monoclinic Ag2 Al2 Mg1 (C2/m, #12) was studied in hybrid DFT (HSE06) (remark: without LO-TO splitting), where its highest zone-center phonon frequency equals 325 cm⁻¹.
Within DFT (r2SCAN), monoclinic Bi1 Na2 Se1 Te3 Y1 (Pm, #6) (-1% biaxial strain in the (010) plane) (remark: without LO-TO splitting) is found to have a highest zone-center phonon frequency of 181 cm⁻¹.
tetragonal Ga2 Gd1 Ir2 (I4/mmm, #139) (-1% uniaxial strain along [001]) was studied in hybrid DFT (HSE06), where its density of states within about 0.2 eV of the Fermi level equals 0.381 states/eV per atom, its spin polarisation near the Fermi level equals -13.34 %, its largest spin moment on one atom equals 7.147 μB, its energy relative to the unstrained cell equals 0.956 meV/atom and its uniaxial stress, positive in tension equals -1.684 GPa.
Within DFT-PBEsol, monoclinic Ag4 S1 Te3 Zr1 (Cm, #8) (on the lattice of Ag4TiTe3S) (remark: without LO-TO splitting) is found to have a highest zone-center phonon frequency of 374 cm⁻¹.
Ag2AlAsS4 (P1) (+1.6% biaxial strain in the (001) plane) was studied in DFT-PBEsol, where its energy relative to the unstrained cell equals 1.593 meV/atom and its mean in-plane stress, positive in tension equals 0.744 GPa.
tetragonal Hf1 Mn1 Ru2 (P4/mmm, #123) (on the lattice of NbMnRu2) was studied in hybrid DFT (HSE06), where its lowest optical phonon at the zone centre (negative if imaginary) equals 137.2 cm⁻¹.
tetragonal Ba1 Ge3 Pd1 (I4mm, #107) (-3% uniaxial strain along [110]) was studied in DFT (r2SCAN), where its density of states within about 0.2 eV of the Fermi level equals 0.373 states/eV per atom, its energy relative to the unstrained cell equals 5.888 meV/atom and its uniaxial stress, positive in tension equals -2.914 GPa.
monoclinic Al1 As1 P1 Y1 (Cc, #9) was studied in DFT-PBEsol (remark: without LO-TO splitting), where its highest zone-center phonon frequency equals 402 cm⁻¹.
Within WC, L12 VCo<sub>3</sub> is found to have a calculated band gap of 0.00 eV.
PdAuZn (Cm) (-2.25% biaxial strain in the (001) plane, other dimensions held) was studied in DFT (r2SCAN), where its mean distance to the nearest neighbour equals 2.626 Å, its shortest distance from Zn to its first shell of neighbours equals 2.587 Å and its longest distance from Zn to its first shell of neighbours equals 2.962 Å.
Within PET-OMAD-S+D3(BJ) (machine-learned potential), tetragonal In2 Te5 (I4/m, #87) is found to have a formation energy of -0.16 eV per atom. In the lab, In2 Te5 (phase not stated) shows a formation enthalpy of -175.3 kJ/mol (298.15 K).
Within DFT (r2SCAN), BaNa2Mg (Fm-3m) is found to have a density of 2.267 g/cm³, a mean distance to the nearest neighbour of 3.669 Å, a lattice constant a of 8.472 Å and a mean distance from the Na site to its 8 nearest neighbours of 3.669 Å.
Within hybrid DFT (HSE06), trigonal Nb1 S2 Se4 Sn2 (P3m1, #156) (remark: doubtful: it includes the strain energy of another functional's geometry) is found to have a formation energy of -0.51 eV per atom.
monoclinic Cl2 La2 O1 Pb2 S3 (Pm, #6) was studied in hybrid DFT (HSE06), where its highest zone-centre vibration of the computed cell equals 431.8 cm⁻¹.
Within PET-OMat-S (machine-learned potential), orthorhombic Mo1 Nb3 W2 (Amm2, #38) is found to have a lowest optical phonon at the zone centre (negative if imaginary) of 137.3 cm⁻¹.
Zn4OTe3 (P-43m) (-1.5% biaxial strain in the (001) plane) was studied in PET-OMAD-S (machine-learned potential), where its energy relative to the unstrained cell equals 2.664 meV/atom and its mean in-plane stress, positive in tension equals -1.240 GPa.
Within rMGGAC, orthorhombic In1 S1 Te1 (Cmcm, #63) (at 4.5 GPa) is found to have a density of states within about 0.2 eV of the Fermi level of 0.145 states/eV per atom.
rhombohedral O1 Ta1 (R-3m, #166) was studied in WC, where its density of states within about 0.2 eV of the Fermi level equals 0.428 states/eV per atom and its mean Fermi velocity equals 7.786 10⁵ m/s.
monoclinic ordered In<sub>1.5</sub>Ga<sub>0.5</sub>Te<sub>5</sub> (Cm, #8) was studied in DFT (LDA) (remark: doubtful: it includes the strain energy of another functional's geometry), where its energy of mixing from In2Te5 and Ga2Te5 in the Cc structure equals 0.808 meV/atom.
Within DFT (LDA), MgTi2Pd3 (P4/mmm) is found to have a density of states within about 0.2 eV of the Fermi level of 0.967 states/eV per atom.
Within DFT (LDA), rhombohedral Au1 Ba2 P1 (R-3m, #166) (remark: doubtful: it includes the strain energy of another functional's geometry) is found to have an energy relative to the Fm-3m structure of 82.31 meV/atom.
Within hybrid DFT (HSE06), Cd2Zn3Te5 (R3m) is found to have a calculated smallest direct gap of 1.709 eV. In the lab, Cd0.4Zn0.6Te (alloy, zinc blende, F-43m) shows an optical gap of 1.7 eV (film, direct; thermally evaporated, annealed at 400 C in Ar, UV-VIS-NIR spectroscopy).
Cd2Zn3Se3Te2 (R3m) was studied in hybrid DFT (HSE06) (remark: without LO-TO splitting), where its highest zone-center phonon frequency equals 230 cm⁻¹.
orthorhombic Hg2 Mg1 S1 Se2 (Cmc2<sub>1</sub>, #36) was studied in HLE17, where its mean electron effective mass equals 0.15 electron masses.